Computed values

[r2SCAN] Sr7LaIr4Nb4O24 (P1): D_calc = 7.44 g cm⁻³, E_hull (compound itself excluded from the hull) = 61 meV per atom, E_coh = 6.09 eV atom⁻¹, density of states at the Fermi energy = 0.17 per eV per atom
[r2SCAN] ScNi3 (P-4m2), (001) surface plane: work function Φ = 4.50 eV
[r²SCAN+U] KFeSiO4 (Cc): site magnetic moment (max.) = 3.81 μB, magnetisation μ0M = 0.00 T, E(lowest non-FM order) − E(FM) = -8 meV per magnetic atom
[HSE06] PbGeO4 (I41/a): calculated minimum direct band gap = 1.24 eV, calculated SOC-corrected band gap = 1.25 eV
[HSE06] orthorhombic Al2Mo3O12: ΔHf = -2.31 eV atom⁻¹
[the study of a defect (r²SCAN, against HSE06's band edges)] ordered HfGe0.5Si0.5O4 (I-4), interstitial Cu atom (Cu_i): defect formation energy at mid-gap under the most favorable growth conditions = 4.25 eV, E_f(Cu_i) at EF = E_VBM + Eg/2 with μ_Cu at its elemental value = 4.25 eV
[r²SCAN+rVV10] HoErReB6 (Pbam), (311) surface plane: work function Φ = 3.90 eV
[r²SCAN+rVV10] Mg3N6Te2 (R-3): G = 67 GPa, elastic modulus = 171 GPa
[derived from HSE06, and from the study of doping limits (r²SCAN, against HSE06's band edges)] Li3InGeSe5 (Pna21): energy difference between the n-type and p-type doping limits = 1.38 eV
[r2SCAN] AuReO4 (Cmcm): D_calc = 7.34 g cm⁻³, E_hull (compound itself excluded from the hull) = 51 meV per atom, E_coh = 4.92 eV atom⁻¹
[r2SCAN] Hf16O31Te (P1): calculated E_gap = 2.86 eV
[HSE06] ThB4O8 (C2/c): net magnetic moment μ = 0.00 μ_B/atom
[r²SCAN+rVV10] Y4C3 (I-43d): ΔHf = -0.42 eV atom⁻¹
[r²SCANh] Ca3SbBO3 (P63/mmc): ΔHf = -2.62 eV atom⁻¹
[HSE06] Ga7P7H3Cl3 (C2/m): calculated E_gap = 2.50 eV
[r²SCAN+rVV10] ZrHgSiTe (P4/nmm): net magnetic moment μ = 0.00 μ_B/atom